Calculations on B2 Os2 Th1 in No. 70 (+0.5% biaxial strain in the (010) plane) with DFT (PBEsol) yield a lowest optical-branch frequency at the BZ center (negative for an imaginary mode) of 57.53 cm⁻¹.
Calculations on Ag3 Au3 Sn2 in No. 38 with MACE-MPA-0 (machine-learned potential) yield a lowest optical-branch frequency at the BZ center (negative for an imaginary mode) of 31.40 cm⁻¹.
With DFT (PBEsol), we obtain for ordered Sc<sub>0.25</sub>Ga<sub>0.25</sub>Al<sub>0.5</sub>N in No. 111 (+1.6% biaxial strain in the (001) plane) a lowest optical-branch frequency at the BZ center (negative for an imaginary mode) of 203.5 cm⁻¹ and a mean electronic dielectric constant ε<sub>∞</sub> of 5.737.
With GFN1-xTB (tight binding), we obtain for zinc-blende InN (+3% biaxial strain in the (111) plane) a lowest optical-branch frequency at the BZ center (negative for an imaginary mode) of 403.3 cm⁻¹.
With DFT-LDA, we obtain for h-BN in No. 194 (-0.75% biaxial strain in the (0001) plane) a lowest optical-branch frequency at the BZ center (negative for an imaginary mode) of 45.32 cm⁻¹.
With PET-MAD-S 1.6 (machine-learned potential), we obtain for Al3P2As in Pmm2 (+2.4% shear strain between [001] and [100]) a lowest optical-branch frequency at the BZ center (negative for an imaginary mode) of 76.82 cm⁻¹.
With MACE-MPA-0 (machine-learned potential), we obtain for TaNb3Co8 in P-4m2 a lowest optical-branch frequency at the BZ center (negative for an imaginary mode) of 66.06 cm⁻¹.
With r2SCAN+D3(BJ)-ATM, we obtain for Cd3 Mg1 O6 Zn2 in No. 157 a lowest optical-branch frequency at the BZ center (negative for an imaginary mode) of 70.02 cm⁻¹.
With SevenNet-0 (machine-learned potential), we obtain for ordered SnS<sub>0.5</sub>Se<sub>0.5</sub> in No. 123 (+1.6% uniaxial strain along [100]) a lowest optical-branch frequency at the BZ center (negative for an imaginary mode) of -122.7 cm⁻¹.
With MACE-MPA-0 (machine-learned potential), we obtain for ZnAuScO4 in R3m a lowest optical-branch frequency at the BZ center (negative for an imaginary mode) of -134.4 cm⁻¹.
With EAM (force field), we obtain for ordered W<sub>0.5</sub>Mo<sub>0.5</sub> in No. 65 (-1% biaxial strain in the (010) plane) a lowest optical-branch frequency at the BZ center (negative for an imaginary mode) of 158.4 cm⁻¹.
With r2SCAN+D4, we obtain for orthorhombic SiS<sub>2</sub> (+2.4% biaxial strain in the (001) plane, other dimensions held) a lowest optical-branch frequency at the BZ center (negative for an imaginary mode) of 64.95 cm⁻¹, a mean electronic dielectric constant ε<sub>∞</sub> of 3.669 and a n<sub>∞</sub> (orientational average) of 1.915.
With PET-MAD-S 1.6 (machine-learned potential), we obtain for BaPbF2Cl2 in R-3m a lowest optical-branch frequency at the BZ center (negative for an imaginary mode) of -106.8 cm⁻¹.
With DFT-LDA, we obtain for Ga2 Li1 Pd1 in No. 225 (at 10 GPa) a lowest optical-branch frequency at the BZ center (negative for an imaginary mode) of 184.9 cm⁻¹.
Calculations on Al3 Lu2 Zr3 in No. 38 with SevenNet-0 (machine-learned potential) (remark: doubtful: it relaxed to a cell whose proportions differ from the given one's by over 8%) yield a lowest optical-branch frequency at the BZ center (negative for an imaginary mode) of 36.69 cm⁻¹.
With GFN1-xTB (tight binding), we obtain for ordered Sn<sub>0.5</sub>Ge<sub>0.5</sub> in No. 186 (-1.2% biaxial strain in the (11-20) plane) a lowest optical-branch frequency at the BZ center (negative for an imaginary mode) of 22.69 cm⁻¹.
With MACE-MPA-0 (machine-learned potential), we obtain for Al2 C1 Os6 in No. 123 a lowest optical-branch frequency at the BZ center (negative for an imaginary mode) of -62.75 cm⁻¹.
With DFT (PBEsol), we obtain for fluorite HfH<sub>2</sub> a lowest optical-branch frequency at the BZ center (negative for an imaginary mode) of 1115 cm⁻¹.
Calculations on zinc-blende InP (-1.5% biaxial strain in the (001) plane) with DFT-LDA yield a lowest optical-branch frequency at the BZ center (negative for an imaginary mode) of 310.7 cm⁻¹.
With SevenNet-l3i5 (machine-learned potential), we obtain for Ge2 O6 Si1 Zr1 in No. 123 a lowest optical-branch frequency at the BZ center (negative for an imaginary mode) of -417.0 cm⁻¹.
With MACE-MPA-0 (machine-learned potential), we obtain for rock-salt SrTe (-0.8% biaxial strain in the (001) plane) a lowest optical-branch frequency at the BZ center (negative for an imaginary mode) of 106.9 cm⁻¹.
With DFT-LDA, we obtain for As1 B1 in No. 194 (+1.5% uniaxial strain along [11-20]) a lowest optical-branch frequency at the BZ center (negative for an imaginary mode) of 30.27 cm⁻¹.
Calculations on rhombohedral Sb (-1.5% uniaxial strain along [1-100]) with r2SCAN meta-GGA yield a lowest optical-branch frequency at the BZ center (negative for an imaginary mode) of 107.7 cm⁻¹.
Calculations on Hg2STe in P4/mmm with DFT (PBE) yield a lowest optical-branch frequency at the BZ center (negative for an imaginary mode) of -27.86 cm⁻¹.
With PET-MAD-S 1.6 (machine-learned potential), we obtain for GaBAs2 in R3m (on the lattice of GaBP2) a lowest optical-branch frequency at the BZ center (negative for an imaginary mode) of 72.59 cm⁻¹.
Calculations on Al1 Fe3 Si1 Y1 in No. 194 with MACE-MPA-0 (machine-learned potential) yield a lowest optical-branch frequency at the BZ center (negative for an imaginary mode) of 68.63 cm⁻¹.
Calculations on β-cristobalite SiO2 in I-42d with DFT (PBE) yield a lowest optical-branch frequency at the BZ center (negative for an imaginary mode) of 123.4 cm⁻¹.
Calculations on Al4Se3S in P3m1 with PBE+D3 yield a lowest optical-branch frequency at the BZ center (negative for an imaginary mode) of 21.57 cm⁻¹.
With MEAM (force field), we obtain for rock-salt TiN (+2.25% biaxial strain in the (001) plane) a lowest optical-branch frequency at the BZ center (negative for an imaginary mode) of 394.9 cm⁻¹.
Calculations on AgBr in F-43m (+1.5% biaxial strain in the (001) plane, other dimensions held) with DFT (PBE) yield a lowest optical-branch frequency at the BZ center (negative for an imaginary mode) of 86.70 cm⁻¹.
With PET-OMat-S (machine-learned potential), we obtain for Ni1 Ti6 Zn1 in No. 200 a lowest optical-branch frequency at the BZ center (negative for an imaginary mode) of 138.4 cm⁻¹.
Calculations on CuZn2GaS4 in I-42m with r2SCAN meta-GGA yield a lowest optical-branch frequency at the BZ center (negative for an imaginary mode) of 87.40 cm⁻¹, a mean electronic dielectric constant ε<sub>∞</sub> of 6.295 and a n<sub>∞</sub> (orientational average) of 2.509.